DFT results

Al [Fm-3m], Sb_Al defect / r²SCAN / Ω_rel (supercell size: 216 sites): 12.9 Å^3 / nearest defect atom–Al distance: 2.92 Å
PbInRh3S2 [R-3m], after r2SCAN structural relaxation / r2SCAN + SOC + Boltzmann transport with a constant mean free path (remark: the same calculation in r2SCAN missed its lab check; a component's sign depends on the scattering that is assumed; so anisotropic that a polycrystal's value can lie far from the mean) / ordinary R_H at 295 K (H ∥ a, low-field limit, negative if electron-like): 14.9 ×10⁻¹⁰ m³/C / ordinary Hall coefficient R_0 in the low-field limit (T = 295 K, H ∥ c, negative for electrons): -20.8 ×10⁻¹⁰ m³/C / ordinary R_H at 295 K (low-field limit, directional average, negative if electron-like): 2.98 ×10⁻¹⁰ m³/C
wurtzite Al0.67Sc0.33N(0001) thin-film capacitor with its top and bottom Mo(110) electrodes shorted together, 8 cation planes thick, ordered alloy with zigzag chains of the rarer cation, bcc Mo strained to fit the film, abrupt single-domain model, with 1 N added for each outermost cation at its top interface / TASK on r2SCAN+rVV10 geometries (remark: not checked against measurements; an electrode reconstructed) / difference in average electron barrier height of the two interfaces (polarization up minus down): -0.16 eV
beta-Ga2O3, W_Ga defect, octahedral Ga site, +3 charge state, free-carrier scattering neglected, defect concentration 1×10²⁰ cm⁻³, directionally averaged / HSE06 (partly with r2SCAN force constants) + T-matrix and Boltzmann transport (remark: the same calculation in r2SCAN missed its lab check on dopants that give free carriers; the defect's scattering is probably a little low; the change in the bonds probably reaches beyond the atoms calculated; probably a little high, from the phonon mesh) / reduction in lattice thermal conductivity at room temperature: 41 % / additional thermal resistivity at room temperature: 43 m K/kW